Experiment gives unstrained Ga2S3 (α) a band gap of 3.42 eV (77 K, transmission and reflectivity). According to LDA, hexagonal Ga2S3 [P6_1] (under biaxial strain of +2% in the (11-20) plane, other dimensions fixed) has a calculated bandgap of 1.54 eV.

In the lab, H2 (solid, P63/mmc) shows an optical gap of 10.9 eV (electronic excitation threshold at zero pressure). At the HISS level, H [I4/mmm] (pressurized to 2 GPa) shows a calculated bandgap of 10.46 eV.

At the BEEF-vdW level, Ca4O3 [P-43m] shows a calculated bandgap of 0.81 eV.

According to revPBE0, BeZnGe2N4 [I-4] has a calculated bandgap of 4.52 eV.

According to HSE06, YFe2SiP [I4mm] has a calculated bandgap of 0.00 eV.

At the HSE12s level, TaVPt6 [Cmmm] (+1.6% (001) biaxial strain) shows a calculated bandgap of 0.00 eV.

According to r²SCANh, MgCdZn3S5 [R3m] (uniaxial strain ε = +1% along [1-100]) has a calculated bandgap of 2.88 eV.

According to HSE06, K2In2SiGe3O12 [P1] has a calculated bandgap of 4.59 eV.